We ran G0W0@ωB97X-D3(BJ)//ωB97X-D3(BJ) on gaseous Co(NH2)(iPr-amd) (name: amido(N,N'-diisopropylacetamidinato)cobalt) (remark: not checked against measurements) and found that its binding energy of occupied level 37 counted down from the HOMO, degenerate levels counted once is 15.2 eV, its binding energy of occupied level 38 counted down from the HOMO, degenerate levels counted once is 15.3 eV, its binding energy of occupied level 39 counted down from the HOMO, degenerate levels counted once is 16.1 eV, its binding energy of occupied level 40 counted down from the HOMO, degenerate levels counted once is 16.7 eV, its binding energy of occupied level 41 counted down from the HOMO, degenerate levels counted once is 17.3 eV and its binding energy of occupied level 42 counted down from the HOMO, degenerate levels counted once is 18.7 eV.